HSE06 with spin–orbit coupling predicts that holes in CaBeB2O5 (space group P21/c) (remark: The holes are so heavy that they may hop rather than move in bands, which the calculation assumes) has a peak thermoelectric power factor per relaxation time at room temperature of 8.5 ×10¹⁰ W/(m K² s), a peak thermoelectric power factor per relaxation time at 600 K of 13 ×10¹⁰ W/(m K² s) and a peak thermoelectric power factor per relaxation time at 900 K of 14 ×10¹⁰ W/(m K² s).
HSE06 with spin–orbit coupling predicts that electrons in Ca4GeSi (space group R-3m) has a peak thermoelectric power factor per relaxation time at room temperature of 7.5 ×10¹⁰ W/(m K² s), a peak thermoelectric power factor per relaxation time at 600 K of 21 ×10¹⁰ W/(m K² s) and a peak thermoelectric power factor per relaxation time at 900 K of 38 ×10¹⁰ W/(m K² s).